| Compound | Symmetry | System | Theory | Minimum principal value of the onsite force-constant tensor Φii of the titanium atom [eV/Å²] | Intermediate principal value of the onsite force-constant tensor Φii of the titanium atom [eV/Å²] | Maximum principal value of the onsite force-constant tensor Φii of the titanium atom [eV/Å²] |
|---|---|---|---|---|---|---|
| indium gallium zinc oxide | R3m, no. 160 | substitutional Ti on the In site (TiIn), ordered approximant, net defect charge +1 e | r2SCAN | 11.3 | 18.3 | 18.3 |